Simulation summary

| Formula | Case | Functional | Remark | Energy barrier for polarization reversal [meV per formula unit] | Relative energy of the reversed state (initial state = 0, dopants not redistributed) [meV per formula unit] | c-axis spontaneous polarization, half the polarization change on switching [μC/cm²] |
|---|---|---|---|---|---|---|
| polar orthorhombic (Pca21) Hf0.75Zr0.25O2 with Ga on 12.5% of the cation sites and compensating vacancies on 3.12% of the O sites | stress-free, one quasi-random Hf21Zr7Ga4O62 cell, uniform polarization reversal with oxygen crossing the cation planes, through Pbcm | r2SCAN | not checked against measurements; includes an atom's hop to another site | 164.9 | 18.5 | 77.6 |